Simulation summary

## FrLi3Cl4 (space group Cmcm, No. 63)
HSE06 results
calculated min. direct gap: 6.55 eV
calculated Eg (with SOC): 6.49 eV
calculated direct band gap with SOC: 6.49 eV

## Cs2BiPuO6 (space group Fm-3m, No. 225)
r2SCAN+U results
volume: 17.2 Å³ per atom

## BiFe(SeO3)3 (space group P212121)
r2SCAN+U shifted to the HSE06 gap results
direct optical absorption onset E_onset at 1 μm⁻¹: 3.64 eV
calculated optical absorption onset relative to Eg: 0.06 eV
direct optical absorption onset E_onset at 10 μm⁻¹: 3.80 eV
coefficient of direct absorption for 589 nm light: 0.00 per μm
ideal solar cell efficiency for a 0.5 μm thick absorber with direct absorption only: 0.7 %

## magnesium monosulfide (space group R3m, No. 160)
r2SCAN shifted to the HSE06 gap results
static refractive index n(0): 1.97
ε_inf: 3.87
refractive index at a wavelength of 589 nm: 2.02
Δn (long-wavelength limit): 0.007
birefringence value (Δn) at λ = 589 nm: 0.008
Abbe number (νd): 25
measured: MgS (Fm-3m): refractive index 2.268 (at 589 nm, 298 K); MgS (rock salt, Fm-3m): electronic permittivity 5.1